crystal  space group  system  theory  remark  result
Ag4Bi3SbO4S4  I4mm  -  HSE06+D3  -  density 8.290 g/cm³; mean distance to the nearest neighbour 2.443 Å; lattice constant a 5.508 Å; lattice constant c 18.12 Å; mean distance from Bi to its 4 nearest neighbours 2.345 Å; mean distance from Sb to its 4 nearest neighbours 2.177 Å
LaPt6Sb  P4/mmm  -  PBEsol  -  density of states within about 0.4 eV of the Fermi level 0.440 states/eV per atom
Ti$_{2}$AlC MAX phase  #194  tungsten substituting for aluminum ($\mathrm{W_{Al}}$), 1 in 8  HSE06  -  density of states within about 0.4 eV of the Fermi level 0.412 states/eV per atom
Ca$_{3}$AgIn$_{2}$(110) slab  #123  13.1 Å film  r2SCAN+SOC  doubtful: it includes the strain energy of another functional's geometry  surface energy 0.7 J/m²
vacancy-ordered double perovskite K2TiCl6  Fm-3m  (111) surface, 11.2 Å film  r2SCAN+rVV10  -  ionization potential 7.1 eV
Heusler MnCo$_{2}$Sn  -  gallium substituting for tin ($\mathrm{Ga_{Sn}}$), 12.5% Ga  PBEsol+DMFT  -  largest lasting moment of a d shell in the paramagnet 3.551 μB; largest instantaneous moment of a d shell 3.700 μB
Ti2In  Cmcm  (010) surface, 14.4 Å film  HSE06  -  work function 4.2 eV
La$_{2}$PtAl$_{6}$Si$_{4}$(10-11) slab  #166  3.6 Å film  r2SCAN  -  mean distance to the nearest neighbour 2.523 Å; distance between the film's outermost nuclei 4.637 Å; shortest distance between two atoms 2.420 Å
Au$_{3}$Ge$_{2}$(100) slab  #2  19.5 Å film  PBEsol  -  density of states within about 0.2 eV of the Fermi level 0.346 states/eV per atom
Rh$_{5}$Al(010) slab  #65  11.4 Å film  PBEsol  -  surface energy 2.6 J/m²
zinc blende ZnSe  #216  carbon substituting for selenium ($\mathrm{C_{Se}}$), 6.25% C  r2SCAN  -  lattice constant a 5.596 Å; mean distance from the doped site to its 4 nearest neighbours 1.993 Å; change in volume per atom -3.641 %
In$_{4}$N$_{3}$As  #156  neutral indium vacancy ($\mathrm{V_{In}}$) (site 3 of 4), 32-atom cell, from the pure elements  r2SCAN+D4  doubtful  formation energy 0.3 eV
Mg$_{2}$Pt$_{2}$ZnIn  #115  -  vdW-DF-cx  doubtful: it includes the strain energy of another functional's geometry  energy of mixing from MgPtIn and MgPtZn in the F-43m structure 21.30 meV/atom
Ti3Mo2Cu  P4/mmm  neutral Cu-on-Mo antisite, 24-atom cell  r2SCAN  -  density of states within about 0.4 eV of the Fermi level 1.019 states/eV per atom
Zr$_{3}$FeAl$_{3}$Si$_{2}$  #157  neutral silicon vacancy ($\mathrm{V_{Si}}$), 27-atom cell  LDA  -  density of states within about 0.4 eV of the Fermi level 0.613 states/eV per atom
Rh2CoAl4  P4/mmm  -  HSE06  -  density of states within about 0.4 eV of the Fermi level 0.297 states/eV per atom
Nb$_{5}$Si$_{3}$  #69  hafnium substituting for niobium ($\mathrm{Hf_{Nb}}$) (4-fold site), 1 in 20  LDA  -  density of states within about 0.4 eV of the Fermi level 0.402 states/eV per atom
HgPb$_{2}$Br$_{4}$(001) slab  #12  21.7 Å film  SOGGA  doubtful: it includes the strain energy of another functional's geometry  surface energy 0.2 J/m²
LaTi$_{2}$FeO$_{6}$  #146  neutral iron antisite on the lanthanum site ($\mathrm{Fe_{La}}$), 40-atom cell, from the pure elements  BEEF-vdW  doubtful: it includes the strain energy of another functional's geometry  formation energy 5.2 eV
MnNi$_{5}$Zn$_{6}$(001) slab  #71  5.6 Å film  PBEsol+DMFT  -  calculated band gap 0.0 eV
CaAl2O4  P21/m  Zr substituting for Ca, 1 in 4  TASK  -  net spin moment of the cell 1.997 μB; largest spin moment on one atom 1.266 μB
hexagonal CdTe  -  gallium substituting for cadmium ($\mathrm{Ga_{Cd}}$), 1 in 18  r2SCAN  -  lattice constant a 4.632 Å; lattice constant c 7.595 Å; mean distance from the doped site to its 4 nearest neighbours 2.798 Å; change in volume per atom 0.019 %
RuCu3Zn4  P4/mmm  Ag substituting for Zn, 1 in 16  OFR2  -  density of states within about 0.4 eV of the Fermi level 0.358 states/eV per atom
shandite-type Pd$_{3}$Tl$_{2}$S$_{2}$  -  tin substituting for thallium ($\mathrm{Sn_{Tl}}$) (8-fold site), 1 in 8  AM05  -  density of states within about 0.4 eV of the Fermi level 0.532 states/eV per atom